Formula, Symmetry, Case, Theory, Remark, Result
rhombohedral TiNbRu₄Al₂, R-3m, "Mo substituting for Nb (Mo(Nb)), substitution level 1/4", r2SCAN+SOC, -, substitution energy 0.7 eV
rhombohedral WMoS₃Se, R3m, "As substituting for Se (As(Se)), -1.5% biaxial strain in the (0001) plane (indexed on the ordered cell), 1 in 4", SevenNet-l3i5 (machine-learned potential), doubtful: it includes the strain energy of another functional's geometry, substitution energy 0.9 eV
rhombohedral CNH₆F, R3m, "2D slab, 3L", PBE+D3(BJ), -, height between the outermost atoms 11.27 Å; mean spacing of the layers 4.495 Å
ZnGa₂S₄, -, "In substituting for Zn (In(Zn)) in a sheet, substitution level 1/4", MACE-MPA-0 (machine-learned potential), -, substitution energy -0.2 eV
orthorhombic TaTi₃Si₄, Pmmm, "Hf substituting for Ti (Hf(Ti)) (site 2 of 3), 8.33% Hf-doped", DFT-PBEsol, -, density of states within about 0.4 eV of the Fermi level 0.583 states/eV per atom
monoclinic W₂Se₃S, Cm, -, r2SCAN+D3(BJ), doubtful: it includes the strain energy of another functional's geometry, energy of formation -0.7 eV per atom
hexagonal InGaO3, P63/mmc, "(10-10) surface, 11.4 Å film", DFT-PBE, doubtful: it includes the strain energy of another functional's geometry, surface energy 0.9 J/m²
rhombohedral Bi2Se3, R-3m, "sheet, 3 layers", PBE+D3, -, ionization potential 5.5 eV
hexagonal ZrMoS₄, P-6m2, "Cl substituting for S (Cl(S)) (next to 3 Zr), (0001)-oriented, in-plane biaxial strain of -1.6%, 1 of 16 sites doped", PBE+D3(BJ), -, density of states within about 0.4 eV of the Fermi level 0.266 states/eV per atom
tetragonal CrTiHfN₃(110) surface, I4mm, slab thickness = 6.5 Å, DFT-PBEsol, -, work function 2.9 eV
tetragonal NaZnSb(100) surface, P4/nmm, slab thickness = 8.8 Å, DFT-r2SCAN, -, ionization potential 3.5 eV
hexagonal NaAuTe(11-20) surface, P6₃/mmc, slab thickness = 9.4 Å, DFT-PBE, -, surface energy 0.1 J/m²
LiAlS2, I-42d, -, DFT-PBE, -, bulk modulus 47 GPa
YCI, -, 2D slab, optB86b-vdW, -, density of states within about 0.4 eV of the Fermi level 0.261 states/eV per atom
monoclinic LaYSc₂O₆(010) surface, Cm, slab thickness = 6.8 Å, DFT (LDA), -, mean distance to the nearest neighbour 2.028 Å; distance between the film's outermost nuclei 5.532 Å; shortest distance between two atoms 1.875 Å
hexagonal Ta₄MnS₈, P6₃/mmc, "neutral Ta vacancy defect (Vac(Ta)) (site 2 of 2), 26 atoms per supercell", optB86b-vdW, doubtful, density of states within about 0.4 eV of the Fermi level 0.422 states/eV per atom; spin polarisation near the Fermi level 22.31 %